Computed values

r²SCAN+rVV10 gives Sr6P3N in R-3 a bulk over shear modulus of 2.67, a longitudinal sound speed of 3.97 km/s, a transverse sound speed of 1.99 km/s, a mean sound speed of 2.23 km/s, a Debye temperature of 211 K and a minimum lattice thermal conductivity of 0.45 W/(m K).
DFT-r2SCAN predicts that CaMg2ZnF8 in Cmmm has a bulk over shear modulus of 2.46, a longitudinal sound speed of 6.57 km/s, a transverse sound speed of 3.37 km/s, a mean sound speed of 3.78 km/s, a Debye temperature of 489 K and a minimum lattice thermal conductivity of 1.4 W/(m K).
DFT-r2SCAN predicts that Sr₂Rh₅B₂ (strontium rhodium boride) in R3̄m, no. 166 (remark: metallic, and in good metals electrons carry most of the heat) has a bulk over shear modulus of 2.40, a longitudinal sound speed of 5.02 km/s, a transverse sound speed of 2.60 km/s, a mean sound speed of 2.91 km/s, a Debye temperature of 346 K and a minimum lattice thermal conductivity of 0.91 W/(m K).
DFT-r2SCAN gives Ba₂ScIrO₆ (barium scandium iridium oxide) in Fm3̄m, no. 225 a bulk over shear modulus of 1.77, a longitudinal sound speed of 6.21 km/s, a transverse sound speed of 3.52 km/s, a mean sound speed of 3.92 km/s, a Debye temperature of 489 K and a minimum lattice thermal conductivity of 1.3 W/(m K).